Computed values

Ru(0001) with adsorbed SiN / optB88-vdW//rev-vdW-DF2 (remark: the same calculation in rev-vdW-DF2 missed its lab check) / ΔE_form with NH3, SiH4 and H2 gases as the energy reference: -0.99 eV